Formula	Symmetry	Case	Functional	Remark	Result
Au8Sn	I4/mmm, tetragonal	(100) face, 8.8 Å slab	TASK	-	E_vac − E_F 4.7 eV
Fe6Ni5Pt	Cmmm, orthorhombic	-	PBEsol	-	density of states within about 0.4 eV of the Fermi energy 0.851 states/eV per atom; degree of spin polarisation around E_F -23.20 %; highest spin magnetic moment among all atomic sites 2.670 μ_B
CaGe3Zn4	P4/mmm, tetragonal	neutral Ge-site vacancy (8-fold site), vs. pure elements, 32 atoms/cell	LDA	doubtful: it includes the strain energy of another functional's geometry	energy of formation 0.4 eV
Ba3Pt3Sr	R-3, rhombohedral	neutral Ba-site vacancy, 28-site supercell	PBEsol	-	density of states within about 0.4 eV of the Fermi energy 0.469 states/eV per atom
C5Ta4Zr	I4/mmm, tetragonal	-	PBEsol	-	cell volume per atom 11 Å^3/atom
Al2InN4Sc	P3m1, trigonal	neutral In-on-Sc antisite (site 2 of 2), 48-site supercell	HSE06	-	calculated widest gap in the density of states around E_F 1.917 eV; calculated gap between the highest occupied and lowest unoccupied levels 1.917 eV
Hf5Se7Te3	P3m1, trigonal	vanadium at the Hf position (site 5 of 5), 1 out of 15	rVV10	-	density of states within about 0.4 eV of the Fermi energy 0.254 states/eV per atom; degree of spin polarisation around E_F 24.57 %; total magnetic moment per cell 1.528 μ_B; highest spin magnetic moment among all atomic sites 1.637 μ_B
BaMg2Ge2	I4/mmm	(100) surface, 4.6 Å film	r2SCAN	-	mean nearest-neighbour (NN) spacing 2.732 Å; height difference between the highest and lowest nuclei in the film 2.831 Å; minimum distance between any two atoms 2.485 Å
I2O4Pb3Te	Amm2, orthorhombic	(010) face, 11.4 Å slab	PBEsol	-	ionisation energy 6.4 eV
In3PAs2	Imm2	-	SevenNet-0 (machine-learned potential)	-	cell volume per atom 28 Å^3/atom
CoFe3Ir4Zr4	P2/m, monoclinic	-	r2SCAN	-	D_calc 11.90 g/cc; mean nearest-neighbour (NN) spacing 2.631 Å; cell length a 4.904 Å; b 5.418 Å; length of lattice vector c 7.147 Å; β (conventional cell) 90.64 degrees
LiRhSe2	P-3m1, trigonal	(10-10) face, 9.8 Å slab	MS2	doubtful: it includes the strain energy of another functional's geometry	surface energy γ 0.9 J/m2
AgAlO2	I-42d	-	MACE-MPA-0 (machine-learned potential)	-	incompressibility 98 GPa
CuTa2W	-	(110) surface slab, thickness of about 9 Å, with substitution of the outermost Cu by Ag	HSE06	-	calculated energy band gap 0.0 eV
Al3Ge2Sc2	C2/m, monoclinic	-	LDA	-	formation energy -0.6 eV atom⁻¹
HfTa3C2	P-3m1	-	r2SCAN	-	formation energy -0.7 eV atom⁻¹
NiO6PbSr3	R-3c, rhombohedral	F at the O position, 1 out of 24	r2SCAN+rVV10	-	total magnetic moment per cell 9 μ_B; highest spin magnetic moment among all atomic sites 1.636 μ_B
Cd4SeTe3	Amm2, orthorhombic	-	r2SCAN0	-	calculated energy band gap 2.1 eV
Ga2In3Sb5	F222, orthorhombic	Ge at the Sb position (site 3 of 3), 1 out of 15	PET-OMAD-S+D3(BJ) (machine-learned potential)	-	substitution energy 0.6 eV
cubic S2Ti	Fd-3m, cubic	-	MACE-MPA-0 (machine-learned potential)	-	Voigt–Reuss–Hill shear modulus 24.22 GPa; Hill-averaged Young's modulus 61.33 GPa; elastic stiffness coefficient c11 61.68 GPa; elastic stiffness coefficient c12 34.69 GPa; elastic stiffness coefficient c44 35.83 GPa; Hill-averaged Poisson ratio 0.266
rutile-type O2Ru	-	neutral Ru-site vacancy, 24-site supercell	PBEsol	-	density of states within about 0.4 eV of the Fermi energy 0.544 states/eV per atom
GeOZr3	Cmcm, orthorhombic	(100) face, 3.5 Å slab	r2SCAN	-	E_vac − E_F 3.4 eV
NbS3Te3W2	Cm, monoclinic	-	r2SCAN	-	calculated energy band gap 0.0 eV
AgPt3	R-3m, rhombohedral	(11-20) face, 4.1 Å slab	PBEsol	-	E_vac − E_F 5.1 eV